PbYCuTe3 (space group No. 63) by r2SCAN shifted to the HSE06 gap with spin–orbit coupling → refractive index na at 589 nm 4.63, nb(589 nm) 4.52, real part of the refractive index for E ∥ c at 589 nm 4.02
tetrabasic lead sulfate (Pb5O4(SO4)) by r2SCAN with spin–orbit coupling → valence-band spin splitting Δv 0.00 meV, k-linear spin-splitting coefficient of the valence band 0.00 eV Å, magnitude of the conduction-band spin splitting 0.00 meV, spin-splitting parameter α of the conduction band 0.00 eV Å
Zr2PdAl3 (space group No. 194) by r2SCAN → free-carrier plasma energy without interband screening 3.40 eV, lowest principal unscreened plasma frequency 2.92 eV, lowest plasmon energy ħω_pl 16.85 eV, total solar absorptance of an opaque surface 44 %, visible light transmittance of a 10 nm film 25 %, width of the energy range where the principal components of Re ε differ in sign 0.00 eV
K2TlMoCl8 (space group No. 10) by r2SCAN+U+rVV10 → electron effective mass 3.90 m0